First-principles data

PBEsol run on RhSSb (Pmn21) finished: bulk modulus K = 136 GPa
PET-OMat-S (machine-learned potential) run on GeZr3 (Pm-3n) finished: G_Hill = 32.33 GPa, polycrystalline Young's modulus (Hill) = 87.38 GPa, c11 = 157.2 GPa, c12 = 68.25 GPa, c44 = 26.06 GPa, polycrystalline Poisson's ratio ν (Hill average) = 0.351